* α-Al2O3 (R-3c), vacancy on O's site, neutral, averaged over directions: PBEsol (partly with r²SCAN force constants) + T-matrix and Boltzmann transport (remark: the same calculation in r2SCAN missed its lab check; a lower structure may have been missed; this charge state may not be the stable one) number density of defects degrading the 300 K lattice thermal conductivity by 10% 9.6e+19 cm^-3
* decomposition of adsorbed COOH to adsorbed CO and adsorbed OH on the Rh(111) surface: rev-vdW-DF2 (remark: this method missed its lab check) barrier height from the adsorbed reactant to the transition state 0.52 eV
* Pb-substituted Ruddlesden-Popper Sr$_2$TiO$_4$ (1 Pb on Sr sites per 4 f.u.), stress-free, space group Cm, the ideal Ruddlesden-Popper cell's axes a ≤ b: r²SCAN+rVV10 (remark: not checked against measurements; includes local shifts around the defects) mean polar off-centring of titanium along the a axis 0.000 Å, avg. Ti polar shift ∥ b 0.026 Å, site-averaged Ti polar displacement δ$_c$ 0.002 Å
* the reaction MoI4(g) + 4/3 BH3(g) → Mo(s) + 4/3 BI3(g) + 2 H2(g): ωB97M(2) with measured sublimation enthalpies (remark: the same calculation in ωB97M-V missed its lab check) enthalpy change of the reaction at 298 K -1.71 eV
* gas-phase dissociative ionization e⁻ + B(allyl)Me2 → B(allyl)Me + CH3⁺ + 2 e⁻: r²SCAN-D4//ωB97X-D3(BJ) (remark: not checked against measurements) thermochemical threshold at 0 K 13.39 eV
* gaseous CoCl2(OMe2)⁺, quintet, cation of: dichloro(dimethyl ether)cobalt: PBE0-D3(BJ)//ωB97X-D3(BJ) (remark: the triplet is spin-contaminated, so the true gap may differ much) quintet-to-triplet electronic energy change 0.63 eV
* free-standing pristine monolayer 1H-MoS2: HSE06+rVV10 on r²SCAN+rVV10 geometries energy of the highest occupied state referenced to the vacuum level -6.45 eV, ε$_{LUMO}$ relative to E$_{vac}$ -4.27 eV
* substitutional fluorine impurity (F_O) in amorphous InGaZnO$_4$ prepared by melt quenching at 270 K/ps, O site, original bond lengths 1.84 Å (Ga), 2.05 Å (Zn), 2.14 Å (In), 2.18 Å (Zn): HSE06 (remark: a learned potential made the glass; not checked against measurements; one site in one model) (+1/−1) thermodynamic transition level below the conduction band edge -0.79 eV
* solid Zr(C13H14)Br2 (C13H14 has SMILES CC(C)(c1ccc[cH-]1)c1ccc[cH-]1), molecular crystal, space group P21/m, Z = 2 in the primitive cell: rev-vdW-DF2 (remark: this method missed its lab check on differences between like compounds; melting and decomposition are ignored; this method overstates metal-organics' vapor pressures, on average over tenfold; this functional's sublimation energies depend on the pseudopotentials) log₁₀[p$_{vap}$(25 °C)/Pa] -6.0, log₁₀[p$_{vap}$(150 °C)/Pa] 0.3, log₁₀[p$_{vap}$(200 °C)/Pa] 1.8, log₁₀[p$_{vap}$(250 °C)/Pa] 3.1, T$_{sub}$ at a vapor pressure of 1 Torr 484 K
* α-cristobalite SiO$_2$(101) slab bearing 4.9 single silanols (≡Si-OH) per square nanometer of surface, band of the O-H stretch of OH bonded to Hf and Zr (one mode per cell) at the reacting site after the step Hf-O-H* + ZrCl4 → Hf-O-ZrCl3* + HCl (earlier: HfCl4 binds at O-H and loses Cl as HCl, then H2O replaces the grafted group's Cl with OH, releasing HCl (three times)), in-plane cell area of 1.6 nm²: r²SCAN+rVV10 (remark: not checked against measurements; the product may have lower forms) infrared intensity per cell for polarization perpendicular to the surface 2.4 km/mol
* tetragonal SrTiO$_3$ (I4/mcm), substitutional hafnium impurity at the titanium site ($\mathrm{Hf_{Ti}}$), charge state 0: r2SCAN (remark: such values missed their lab check) initial-state O 1s core-level binding-energy shift relative to the perfect crystal, averaged over 6 atoms 2.0 Å from the defect center -0.04 eV
* non-crystalline In–Ga–Zn oxide with [In]:[Ga]:[Zn] = 2:2:1, O atom (bonded to 1 In and 2 Ga; 2.04 Å from the defect) at interstitial H (charge -1; as a hydroxyl; nearest metals Ga at 2.5 Å, In at 2.7 Å, Ga at 3.2 Å, In at 3.2 Å and Ga at 3.5 Å): r2SCAN (remark: not checked against measurements; a learned potential made the glass; it may ionize in a larger cell; metals trap two of the electrons, and in HSE06 such forms are almost never as stable as charge +1; includes a lasting rearrangement of the glass; without the cell's charged background, about 0.2 eV higher per unit of positive charge; with the core hole its sign may differ) initial-state oxygen 1s core-electron binding energy minus its mean value in the film without defects -0.35 eV, initial-state chemical shift of the O 1s XPS binding energy from the same atom's defect-free value -0.57 eV
* tetragonal (P42/nmc) phase of ZrO$_2$ doped with Be on 3.12% of cation sites, with 1.56% of the O sites vacant for charge compensation, Zr$_{31}$BeO$_{63}$ SQS supercell, one configuration, matched to the polar phase's (111) plane at 0% biaxial strain, own lowest-energy orientation: LDA (remark: not checked against measurements) direction-averaged optical permittivity 5.47
* Zr-doped rutile TiO$_2$ (1 Zr replacing Ti in 8 formula units), (110) film with the in-plane lattice parameters of SnO$_2$, Cm symmetry, ideal rutile axes ordered a ≤ b, one domain, cell shape and volume fixed, 0 K: r²SCAN+rVV10 with PBEsol's Born charges and ε∞ (remark: this method missed its lab check; functionals give different space groups; for one orientation of the dopants; the cell is polar, so this may be a frozen ferroelectric's response; undoped rutile TiO2 comes out much too soft) orientationally averaged static dielectric constant 106, static relative permittivity along the film normal 107, static dielectric tensor component ε$_{aa}$ 82.3, zero-frequency dielectric constant for E ∥ b 82.3, ε$_c$(0) 154
* c-BAs: HSE06 (partly with r²SCAN force constants) + 3- and 4-phonon and isotope scattering (remark: not checked against measurements) ⟨τ$_{ph}$⁻¹⟩ (1.5 THz, 300 K) 3.4 ns⁻¹, ⟨τ$_{ph}$⁻¹⟩ (2 THz, 300 K) 7.0 ns⁻¹, ⟨τ$_{ph}$⁻¹⟩ (3 THz, 300 K) 7.5 ns⁻¹, ⟨τ$_{ph}$⁻¹⟩ (4 THz, 300 K) 4.8 ns⁻¹, ⟨τ$_{ph}$⁻¹⟩ (6 THz, 300 K) 3.5 ns⁻¹, ⟨τ$_{ph}$⁻¹⟩ (8 THz, 300 K) 8.4 ns⁻¹
* Ni (Fm-3m), H trapped at a vacancy, ferromagnetic, H next to 5 Ni: RPBE energy quantum of the softest of the three localised hydrogen vibrations with the host held fixed 56 meV, second-lowest of the three local vibrational mode energies of H (host atoms fixed) 103 meV, highest H vibrational frequency ħω in the rigid-lattice approximation 103 meV
* non-crystalline In–Ga–Zn oxide with [In]:[Ga]:[Zn] = 2:1:1, In atom (bonded to 6 O; 2.63 Å from the defect) at interstitial H (charge -1; as H on metal; nearest metals In at 1.8 Å, Ga at 2.4 Å, In at 2.6 Å, In at 3.2 Å and Zn at 3.4 Å): r2SCAN (remark: such values missed their lab check, which had only other elements; a learned potential made the glass; usually not the lowest form at this charge; includes a lasting rearrangement of the glass; the sign means little, as η is near 1) C_Q (e²qQ/h) of ¹¹⁵In 229 MHz, EFG tensor asymmetry 0.96
* gas-phase dissociation HfCpH → HfCp + H: CCSD(T)//ωB97X-D3(BJ) (remark: not checked against measurements; a ground state's spin is unsure; a structure keeps a stray imaginary mode; spin-contaminated) bond dissociation energy (BDE) at 0 K 2.94 eV
* Si, selenium-hydrogen pair ($\mathrm{Se_{Si}}$–$\mathrm{H_{i}}$), charge 0, C3v symmetry, local vibrational mode: the 2nd highest of 2, a bend or wag of H across its bond to Si, 2-fold degenerate: r2SCAN (remark: a nearby empty level may soften the modes too much) harmonic wavenumber 801 cm⁻¹, ω$_{harm}$ (64-site cell, 1 k-point) 826 cm⁻¹, harmonic frequency with the defect's H replaced by D 573 cm⁻¹
* the reaction EtCpH* → (EtCp)* + H* on Ru/Si-terminated CsCl-type RuSi(110), EtCpH: 1-ethylcyclopentadiene: harmonic transition-state theory on optB88-vdW//rev-vdW-DF2 (remark: the same calculation in rev-vdW-DF2 missed its lab check on barriers) log10 k$_{fwd}$ (s⁻¹) at 200 °C 6.0, log10 k$_{fwd}$ (s⁻¹) at 300 °C 7.3, log10 k$_{fwd}$ (s⁻¹) at 400 °C 8.3, log10 of the reverse rate constant in s⁻¹ at 300 °C, per site at unit coverages 7.7, log10 of the reactive uptake coefficient per gas-surface collision at T = 300 °C -0.4
* non-crystalline In–Ga–Zn oxide with [In]:[Ga]:[Zn] = 3:2:1, Ga atom (bonded to 5 O; 3.95 Å from the defect) at an O vacancy holding one H (charge -1; as H on metal; the missing O was bonded to 2 In and 1 Zn; nearest metals In at 2.0 Å, Zn at 2.3 Å, In at 2.5 Å, Ga at 2.8 Å and Ga at 3.4 Å): LAK on r²SCAN geometries (remark: such values missed their lab check; a learned potential made the glass; it may ionize in a larger cell; metals trap two of the electrons, and in HSE06 such forms are almost never as stable as charge +1) C_Q (e²qQ/h) of ⁷¹Ga 14.8 MHz
* P substituting for Cu at the (211) twin boundary in θ-CuAl2, one solute atom per 0.74 nm²: PBEsol (remark: not checked against measurements) Rice-Wang change in cleavage work per impurity atom (negative when embrittling), impurity at its minimum-energy site on either cleaved surface -1.26 eV
* Nb (Im-3m), freestanding 0.47 nm (110) film, d = 2 ML, current parallel to [001], T = 300 K: RPBE on rescaled r²SCAN geometries (remark: not checked against measurements) ballistic electrical conductance per unit transverse length 12.6 G₀/nm, ballistic conductance per unit area 2.07 ×10¹⁵ S/m², specific ballistic conductance (G/A) divided by its bulk value 1.09, CRTA conductivity divided by the bulk value at identical τ 1.07
* bare Ru(0001), C atom (bonded to O, and to Ru of the surface) of intact adsorbed CO, coverage 0.99 per nm²: r²SCAN+rVV10 length of the C–O bond 1.15 Å, C–Ru bond length to the surface 1.88 Å, height h above the top non-H atom of the adsorbate-free slab 2.0 Å
* AlH(CH$_3$)$_2$Cl* + Rh(PF$_3$)$_2$* → Rh(CH$_3$)(PF$_3$)$_2$* + AlH(CH$_3$)Cl* step on the (110) surface of RhAl with mixed Al/Rh termination: optB88-vdW//rev-vdW-DF2 (remark: this method puts whole depositions too far uphill; a bond is so stretched that an adsorbate may be little more than its pieces) ΔE$_{rxn}$ (species adsorbed separately) 0.37 eV
* B1 ZrN (001)–FCC Cu (111) contact, ordered bottom → top, 8:15 lateral supercell, strained ≤1.3%, close-packed directions in parallel: RPBE (remark: the same calculation in r2SCAN missed its lab check; an idealized interface) work of adhesion W$_{ad}$ of the ZrN (lower)/Cu (upper) interface 0.95 J/m2
* the gas-phase silylation Si(OCH3)4 + SiH4 → CH3OSi(OCH3)(SiH3)OCH3 + CH3OH: r²SCAN-D4//ωB97X-D3(BJ) (remark: not checked against measurements) H(products) − H(reactants) at 298 K 134.3 kJ mol⁻¹
* CH$_3$NCH$_2$(ads) → CH$_2$NCH$_2$(ads) + H(ads) on HfN(100) with mixed Hf/N termination: rev-vdW-DF2 (remark: this method missed its lab check; the program warned about an electronic state) barrier height from the adsorbed reactant to the transition state 0.55 eV, transition-state energy referenced to the vapour-phase reactant -1.42 eV
* non-crystalline In–Ga–Zn oxide with [In]:[Ga]:[Zn] = 3:1:1, O atom (neighbours Ga at 1.87 Å (which has 4 O), Ga at 1.91 Å (4 O), In at 2.22 Å (6 O), In at 2.46 Å (6 O); 2.22 Å from the defect) at an O vacancy (charge +2; the missing O was bonded to 1 In and 2 Ga; nearest metals Ga at 2.0 Å, In at 2.1 Å, Ga at 2.3 Å, Zn at 2.7 Å and In at 3.4 Å): HSE06 ΔSCF on r²SCAN geometries (remark: not checked against measurements; a learned potential made the glass; without the cell's charged background, about 0.2 eV higher per unit of positive charge) core-electron binding energy shift ΔCEBE of O 1s from the O mean in the defect-free film 0.97 eV
* gas-phase reaction Co(iPrCp)2 → Co(iPrCp) + iPrCp: a collision-limit estimate on PBE0-D3(BJ) (remark: not checked against measurements; a ground state's spin is unsure) log10(k∞,max/s⁻¹) at 200 °C -16.9, log10(k∞,max/s⁻¹) at 300 °C -10.1, log10(k∞,max/s⁻¹) at 400 °C -5.4
* ZnO, substitutional indium impurity at the zinc site ($\mathrm{In_{Zn}}$): r²SCAN with HSE06 band edges (remark: a further charge may be stable; this method missed its lab check) most positive stable charge state 1 e, lowest stable charge state 0.00 e
* gaseous Fe(nacnac)2, nacnac: N,N'-dimethyl-2,4-pentanediiminato: PBE0-D3(BJ) (remark: a ground state's spin is unsure) Fe-N internuclear separation (center-ligand) 1.995 Å, IAO net atomic charge on the central iron atom 1.30 e, Q$_{Bader}$ of the central Fe 1.36 e